DFT results

Within HSE06, In2Ga5P6Sb [R3m] is found to have a mean electron mass of 0.11 m_e.
BaYSe2F [P4/mmm] (-2% biaxial strain in the (001) plane) was studied in HSE06, where its computed smallest direct gap equals 2.738 eV.
As measured, unstrained RbMgCl3 (6H, P63/mmc) has a density of 2.77 g/cm³ (single crystal). Within r2SCAN, cubic perovskite RbMgCl3 (-1% biaxial strain in the (110) plane) is found to have a density of 2.900 g/cm³, a mean distance to the nearest neighbour of 2.691 Å, a shortest distance from Rb to its first shell of neighbours of 3.504 Å, a longest distance from Rb to its first shell of neighbours of 3.563 Å and a strain normal to the (110) plane of 0.667 %.
Within PET-OMat-S (machine-learned potential), Na3MnH6 [R-3] is found to have a volume of 10.9 Å³/atom.
Zr3Ga [Pm-3n] was studied in PBEsol, where its density of states within about 0.2 eV of the Fermi level equals 1.160 states/eV per atom, its shear modulus (Hill average) equals 55.40 GPa, its Young's modulus (Hill average) equals 142.2 GPa, its elastic constant C11 equals 204.1 GPa, its elastic constant C12 equals 61.75 GPa and its elastic constant C44 equals 46.83 GPa.
Within HSE06, ordered Si0.3Ge0.7 [R3m] is found to have a computed smallest direct gap of 1.086 eV and a hole mass (harmonic mean over directions) of 0.124 m_e.
Within MS1, L11 PtCu (+1.5% biaxial strain in the (11-20) plane) is found to have a volume of 13.5 Å³/atom.
Co2Si [Fm-3m] was studied in r2SCAN, where its density of states within about 0.2 eV of the Fermi level equals 1.251 states/eV per atom, its mean Fermi velocity equals 3.122 10⁵ m/s, its spin polarisation near the Fermi level equals -57.11 % and its largest spin moment on one atom equals 0.466 μB.